| compound | system | theory | remark | result |
|---|---|---|---|---|
| c-[CCCH(O)CCHCH]* → CCHCHCCCHO* on Mo(111) | - | harmonic transition-state theory on r2SCAN+rVV10//rev-vdW-DF2 | the same calculation in rev-vdW-DF2 missed its lab check on barriers | log10 of the forward rate constant in s⁻¹ (200 °C) 11.2; log10 of the forward rate constant in s⁻¹ (300 °C) 11.5; log10 of the forward rate constant in s⁻¹ (400 °C) 11.8; log10 of the backward rate constant in s⁻¹ (300 °C) -1.0 |
| reaction Ru(Me-amd)(CO)2* → Ru(Me-amd)(CO)* + CO* on Ru(10-15) | Me-amd: N,N'-dimethylacetamidinate | harmonic transition-state theory on optB88-vdW//rev-vdW-DF2 | the same calculation in rev-vdW-DF2 missed its lab check on barriers | log10 of the forward rate constant in s⁻¹ (200 °C) 12.4; log10 of the forward rate constant in s⁻¹ (300 °C) 12.5; log10 of the forward rate constant in s⁻¹ (400 °C) 12.6; log10 of the backward rate constant in s⁻¹ (300 °C, per site at unit coverages) 11.9 |